First-principles data

Co2PtNi8 [C2/m], (001) facet, d_slab = 5.4 Å by GGA-PBEsol → work function Φ 4.44 eV
Nb8Fe [Fmmm], (001) facet, d_slab = 13.6 Å by N12 → work function Φ 4.30 eV
MoSSe, Cl_S in a sheet, substitution level 1/12 by r²SCAN+D3(BJ)-ATM (remark: doubtful) → work function Φ 4.43 eV
CoAg2Cu3 [P-3m1], (10-10) facet, d_slab = 9.2 Å by GAM → work function Φ 4.17 eV
Pd6Au5Al [Immm], (001) facet, d_slab = 18.7 Å by GGA-PBEsol → work function Φ 5.27 eV
Mg3VRh4 [R-3m], (10-10) facet, d_slab = 5.0 Å by r²SCAN → work function Φ 3.92 eV
SrPd2P4, (100) slab, ca. 10 Å thick, in the ordered crystal's own setting, outermost P sites occupied by As by BEEF-vdW (remark: doubtful) → work function Φ 4.46 eV
IrNi2Sb6 [P-31m], (10-11) facet, d_slab = 11.3 Å by GGA-PBEsol → work function Φ 4.62 eV
Hf2Au8Zn [Immm], (001) facet, d_slab = 12.7 Å by HSE → work function Φ 4.22 eV
CdIn2GeAs4 [I-42m], (100) facet, d_slab = 12.0 Å by r²SCAN → work function Φ 3.92 eV
ZrTiAg, (101) slab, roughly 10 Å in thickness, outermost Ag sites occupied by Zn by BEEF-vdW → work function Φ 4.01 eV
CaAu2Si2, (100) slab, roughly 11 Å in thickness, outermost Au sites occupied by Ni by GGA-PBEsol → work function Φ 4.05 eV
IrZn2Ge [P63/mmc], (0001) surface, 16.4 Å film by r²SCAN+rVV10 → work function Φ 3.92 eV
CrPd8 [I4/mmm], (100) facet, d_slab = 12.3 Å by HSE (remark: not the ground state; doubtful) → work function Φ 4.63 eV
MgPd8 [I4/mmm], (100) facet, d_slab = 8.3 Å by GGA-PBEsol → work function Φ 4.78 eV
Mo6Ni7 [R-3m], (10-11) surface, 8.0 Å film by r²SCAN+rVV10 → work function Φ 4.54 eV
Mg2Hf2Pt3 [R-3m], (10-11) facet, d_slab = 7.8 Å by r²SCAN+D3(BJ)-ATM → work function Φ 3.27 eV
TaIr [Pmma], (100) facet, d_slab = 20.6 Å by BLYP → work function Φ 3.60 eV
Ba2InPbP [P21/m], (010) surface, 7.1 Å film by r²SCAN → work function Φ 3.50 eV
Zr2Pd3NiAl2 [P3m1], (11-20) facet, d_slab = 6.3 Å by r²SCAN → work function Φ 4.35 eV
Mn6Ge2P [P-62m], (10-10) facet, d_slab = 21.9 Å by LDA (remark: doubtful: the result may owe much to the strain of another method's geometry) → work function Φ 4.31 eV
MnFe3Ni [R3m], (11-20) facet, d_slab = 4.8 Å by HSE (remark: doubtful) → work function Φ 3.77 eV
ScAuAg [P4/mmm], (110) facet, d_slab = 7.4 Å by HSE → work function Φ 4.09 eV
Y3Pd2Al [P4/mmm], (110) facet, d_slab = 9.8 Å by WC → work function Φ 2.83 eV
TaSn2S2Se4 [C2/m], sheet, 1 layer by rev-vdW-DF2 → work function Φ 5.55 eV
TaNb4Mn5 [P4/mmm], (101) surface, 11.9 Å film by GGA-PBEsol → work function Φ 3.94 eV
Cs2TcBr6 [Fm-3m], (110) facet, d_slab = 14.8 Å by r²SCAN+SOC → work function Φ 5.54 eV
BaZn2InSn [P4/nmm], (100) facet, d_slab = 9.3 Å by vdW-DF-C09 → work function Φ 3.13 eV
Sb3Te2 [R-3m], (11-20) facet, d_slab = 10.5 Å by r²SCAN → work function Φ 4.79 eV
La2PdAl6 [P-3m1], (10-10) facet, d_slab = 10.5 Å by r²SCAN → work function Φ 3.01 eV
Ni8ZnSi2 [Immm], (010) facet, d_slab = 9.3 Å by HSE → work function Φ 4.81 eV
Hf2FeCu [Fm-3m], (110) surface, 8.9 Å film by r²SCAN+rVV10 → work function Φ 4.19 eV